r²SCAN predicts that the (1 0 1) facet of DyNi2B2 in #15 (NiB termination above Dy) has a work function of 3.89 eV.